cubic PdIrHfSc (110) [F-43m], 6.9 Å film
functional: r2SCAN+SOC
remark: doubtful: it includes the strain energy of another functional's geometry
surface energy: 1.57 J/m2

monoclinic W3Re2Ta2 [Cm]
functional: GGA-PBEsol
density of states within about 0.4 eV of the Fermi level: 0.520 states/eV per atom
energy of mixing from Ta2W5 and Ta2Re5 in the C2/m structure: -44.84 meV/atom

monoclinic SnCoAc2O6 [C2/m], Co_Ac⁰ center, 30-atom cell
functional: SOGGA
remark: not the ground state; doubtful
calculated widest gap near the Fermi level: 0.431 eV

monoclinic Sn2Pb8Se6Te3S [Pm]
functional: HSE06
calculated band gap: 0.42 eV